Simulation summary

At the rev-vdW-DF2//r²SCAN+rVV10 level, the reaction toluidine → toluidine* (which only swaps a proton with the surface; toluidine = p-toluidine) on non-crystalline HfO<sub>2</sub> with 6.7 surface OH groups per square nanometer (cell footprint 1.19 nm²) (remark: r2SCAN+rVV10 missed its lab check on barriers; one patch of a glass that a learned potential made; the step only swaps a proton, and leaves the molecule whole) shows a transition-state energy relative to the adsorbed state of 1.18 eV and an apparent barrier (transition state vs. separated reactants) of -0.12 eV.

According to harmonic transition-state theory on RPBE//rev-vdW-DF2, MoF<sub>6</sub>(ads) → MoF<sub>5</sub>(ads) + F(ads) on the Mo(110) surface (remark: the saddle is mainly another motion than the bond's breaking) has a 300 °C reverse rate constant per site at unit coverages, log10(k/s⁻¹) of -2.8 and a base-10 logarithm of the reactive sticking coefficient at 300 °C of 0.0.

At the DFT-PBEsol level, monoclinic HfO<sub>2</sub> (P21/c) alloyed with Ce at 6.25% of the metal sites (polar-phase (111) in-plane lattice, ε<sub>∥</sub> = -2%, this phase in its lowest-energy epitaxial orientation, single quasirandom Hf<sub>30</sub>Ce<sub>2</sub>O<sub>64</sub> supercell) (remark: not checked against measurements; the monoclinic phase is strongly distorted) shows an energy difference from the polar Pca2_1 film, E − E<sub>film</sub>(Pca2_1) of 7.2 meV per formula unit.

According to DD-PBE0, N on O's site in amorphous In-Zn oxide (In:Zn = 2:1) (at an O site originally bonded to Zn at 2.07 Å, Zn at 2.10 Å, In at 2.17 Å, In at 2.32 Å) (remark: a learned potential made the glass; not checked against measurements, and a related check on crystals missed; a single hole may be bound too weakly; one site in one model) has a (+/0) thermodynamic transition level below the conduction band edge of 0.65 eV, a (0/-) thermodynamic transition level below the conduction band edge of 0.67 eV, a (+/0) thermodynamic transition level above the valence band edge of 1.89 eV and a (0/-) thermodynamic transition level above the valence band edge of 1.88 eV.

At the HSE06 on r²SCAN geometries level, an O atom (bonded to 1 In, 1 Ga and 1 Zn at 1.85 to 2.15 Å) in non-crystalline In–Ga–Zn oxide with [In]:[Ga]:[Zn] = 4:2:3 (undefected host, quenched structure no. 6) (remark: such values missed their lab check; a learned potential made the glass) shows a C_Q(¹⁷O) of 3.99 MHz.

According to r²SCAN+rVV10, HfCl4 adsorbed on a full inhibitor layer of benzotriazole (bound by benzotriazole + OH* → C6H4N3* + H2O; 2.1 per nm²), less one molecule per cell, on non-crystalline SiO<sub>2</sub> with 4.1 surface OH groups per square nanometer (cell footprint 1.45 nm²) (remark: not checked against measurements; one patch of a glass that a learned potential made; the reference layer relaxed to a lower form; the slab has a lower form) has a molecular adsorption energy (negative if bound) of -1.45 eV.

According to HSE06 on r²SCAN+rVV10 geometries, polar o-HfO<sub>2</sub> with 6.25% of the cations replaced by Sm and 1.56% of the O sites left vacant as compensation (stress-free, single Hf<sub>30</sub>Sm<sub>2</sub>O<sub>63</sub> special quasirandom structure, collective polarization reversal through the nonpolar tetragonal intermediate) (remark: the tetragonal structure is distorted; 4f levels left out) has a calculated VBM–CBM gap (at the transition state) of 5.37 eV.

At the DFT-PBEsol level, the band of the Al-Cl stretch of Cl bonded to Al and Ru (one mode per cell) at the reacting site after the step AlCl3 → AlCl2* + Cl* on clean Ru(0001) surface (cell covering 1.0 square nanometres) (remark: not checked against measurements; the product may have lower forms) shows a surface-normal component of the infrared intensity per cell of 4.0 km/mol.

According to HSE06 (partly with r²SCAN force constants) + T-matrix and Boltzmann transport, a manganese dopant on an indium site in indium phosphide (charge state -1, 5 unpaired electrons, free-carrier scattering neglected, defect concentration 1 × 10²⁰ cm⁻³) (remark: the same calculation in r2SCAN missed its lab check on dopants that give free carriers; the defect's scattering is probably a little low; leaves out scattering by the defect's spin or reorientation; the change in the bonds probably reaches beyond the atoms calculated) has a κ<sub>L</sub> (300 K, defect IFC perturbation only) of 50.8 W/mK.

At the DFT-HSE06 level, Pt on Si's site in beta-Si3N4 (space group P63/m) (charge -3, spin 1/2, about C1 symmetry, nucleus: Si with 4 N at 1.70 to 1.76 Å, 2.84 Å from the atom with the most spin) (remark: the isotropic part lacks core polarization) shows a ²⁹Si isotropic hyperfine coupling constant of 5.72 MHz and a ²⁹Si anisotropic hyperfine parameter b (with A∥ = a + 2b) of -0.55 MHz.

According to scalar-relativistic PBE0, the barium–hafnium neutral-atom pair in isolation (lowest-energy state found, zero impact parameter, as a function of c.m. collision energy) (remark: not checked against measurements; lacks spin-orbit coupling, which matters here) has a minimum internuclear distance at a collision energy of 1 eV of 2.258 angstrom, a minimum internuclear distance at a collision energy of 3 eV of 2.094 angstrom, a minimum internuclear distance at a collision energy of 10 eV of 1.847 angstrom, a minimum internuclear distance at a collision energy of 30 eV of 1.578 angstrom, a minimum internuclear distance at a collision energy of 100 eV of 1.274 angstrom and a minimum internuclear distance at a collision energy of 300 eV of 1.006 angstrom.

According to r²SCAN with HSE06 band edges + a polaron self-interaction correction, an arsenic dopant on a sulfur site in zinc blende ZnS (space group F-43m) (remark: may be too deep; the host's gap may be too narrow; this method missed its lab check) has a (0/-) thermodynamic transition level above the valence band edge of 1.25 eV and a (0/-) thermodynamic transition level below the conduction band edge of 2.13 eV.